An O atom (bonded to 1 In, 1 Ga and 2 Zn; 3.10 Å from the defect) at interstitial H (charge -1; as H on metal; nearest metals Zn at 1.7 Å, In at 2.0 Å, Zn at 2.1 Å, Ga at 2.7 Å and Ga at 3.4 Å) in InGaZnO4 quenched into the amorphous state at 270 K ps⁻¹ was studied in r2SCAN (remark: such values missed their lab check; a learned potential made the glass; usually not the lowest form at this charge), where its ¹⁷O C_Q equals -2.28 MHz and its EFG tensor asymmetry equals 0.80.